DFT results

Formula & Space group & System & Functional & Remark & Result & lab value \\
\hline
Bi & - & (11-20)-cut slab, about 12 Å thick & DFT (PBE) & - & lattice parameter along the a axis 4.836 angstrom; cell length b 6.664 angstrom; mean nearest-neighbor separation 3.001 angstrom; vertical distance between the top and bottom atoms 8.777 angstrom & - \\
rhombohedral S1 Te1 Zn2 & R3m & (11-20) face, 6.1 Å film & DFT (PBEsol) & - & conduction band minimum below the vacuum level 3.79 eV & - \\
scheelite-type PbMoO$_{4}$ & - & neutral $\mathrm{Mo_{i}}$, 24-atom cell & DFT (PBE) & - & calculated widest gap in the density of states around E$_{F}$ 0.838 eV; calculated E$_{LUMO}$ − E$_{HOMO}$ 0.838 eV & - \\
trigonal S3 Se1 Sn1 Zr1 & P3m1 & neutral $\mathrm{V_{Se}}$, 24-atom cell & r²SCAN+D3(BJ) & - & mean outward displacement of first-shell atoms from the defect site 0.072 angstrom; largest displacement of a host atom 0.073 angstrom & - \\
tetragonal Na2 Nb1 O6 Ta1 & P4/m & - & DFT (LDA) & - & hole effective mass (harmonic mean over directions) 1.612 m_e & - \\
rhombohedral Sc2 Se1 Te2 & R-3m & isolated sheet, 1 layer & DFT (LDA) & - & ionization potential (IP) 5.30 eV & - \\
monoclinic Pt1 S4 Sn1 & P2/m & isolated sheet, 2 layers & PBE+D3(BJ) & - & mean nearest-neighbor separation 2.429 angstrom; vertical distance between the top and bottom atoms 8.155 angstrom; average interlayer distance d 5.337 angstrom & - \\
TaMo2SnSe4S4 & P3m1 & - & DFT (r2SCAN) & - & density of states N(E) averaged over approximately E$_{F}$ ± 0.4 eV 0.303 states/eV per atom & - \\
tetragonal Al3 As4 Ga2 P1 & I-4m2 & (100) face, 6.0 Å film & DFT (PBEsol) & - & mean nearest-neighbor separation 2.418 angstrom; vertical distance between the film's topmost and bottommost nuclei 4.511 angstrom; shortest nearest-neighbor distance 2.349 angstrom & - \\
rhombohedral Al1 B1 Ba1 O6 Ti1 & R3 & - & MACE-MPA-0 (machine-learned potential) & - & formation energy from the elements -2.97 eV per atom & - \\
orthorhombic Cl1 In1 & Cmcm & (100) face, 8.6 Å film & DFT (LDA) & - & conduction band minimum below the vacuum level 3.75 eV & - \\
trigonal Mg2 O3 Zn1 & P-3m1 & (10-10) face, 7.7 Å film & WC & - & electron work function 3.87 eV & - \\
MoS2 & - & Cl substituting for S in a sheet, 7.14% Cl & HSEsol & doubtful & electron work function 4.39 eV & - \\
trigonal S1 Se1 W1 & P-3m1 & isolated sheet, 2 layers & PBE+D3(BJ) & - & ionization potential (IP) 4.48 eV & - \\
monoclinic Br3 Cs2 I3 Mg2 & Pm & $\mathrm{Te_{I}}$ (site 1 of 3), 11.1% Te & DFT (PBEsol) & - & calculated widest gap in the density of states around E$_{F}$ 2.326 eV; calculated E$_{LUMO}$ − E$_{HOMO}$ 0.446 eV & - \\
cubic Ge1 Mo1 & P2$_{1}$3 & (001) face, 10.0 Å film & DFT (PBEsol) & - & density of states N(E) averaged over approximately E$_{F}$ ± 0.2 eV 0.700 states/eV per atom & - \\
trigonal Al1 Cu6 Ga2 In3 O12 & P-31m & - & DFT (PBE) & doubtful & hole effective mass (harmonic mean over directions) 3.149 m_e & - \\
arsenopyrite FeAsS & - & (010) face, 5.6 Å film & DFT (PBE) & doubtful & calculated minimum vertical band gap 0.437 eV & bulk FeAsS (P21/c): band gap = 0.78 eV \\
Zn2SSe & P3m1 & (11-20) surface, 3.9 Å film & HSE06@PBE & - & ionization potential (IP) 6.91 eV & - \\
SnGeSe3S & P1 & - & DFT (PBEsol) & - & average electron effective mass 0.22 m_e & - \\
orthorhombic Si2 Ti1 Zr1 & Pmn2$_{1}$ & - & SevenNet-l3i5 (machine-learned potential) & without LO-TO splitting & highest optical phonon frequency at Γ 412 cm-1 & - \\
tetragonal Ru2 Ti1 W1 & P4/mmm & (110) face, 10.4 Å film & DFT (r2SCAN) & - & electron work function 4.65 eV & - \\
HfVO4 & Cmmm & (100) surface, 13.1 Å film & DFT (PBE) & - & ionization potential (IP) 6.29 eV & - \\
ε-TaN & P-62m & (10-10) face, 6.0 Å film & DFT (PBE) & doubtful: it includes the strain energy of another functional's geometry & surface formation energy 3.44 J m⁻² & - \\